Q: What does rev-vdW-DF2 give for gaseous In2(C6H14NO)2(Me)4 (C6H14NO has SMILES CNCC(C)(C)C[O-]) (from the crystal with space group P21/c, 2 formula units per primitive cell, hypothetical packing copied from the Al analogue)?
A: The dipole moment magnitude is 0.00 D, the average In-O bond distance is 2.237 Å, the average In-C bond distance is 2.176 Å and the average In-N bond distance is 2.563 Å.